Calculated properties

2H-tungsten(IV) selenide, Sr atom occupying a W lattice site; r²SCAN+rVV10 (remark: this charge state isn't settled); minimum Sr–Se interatomic distance in charge state -1 2.77 Å; Sr displacement from the ideal lattice site, charge state -1 0.02 Å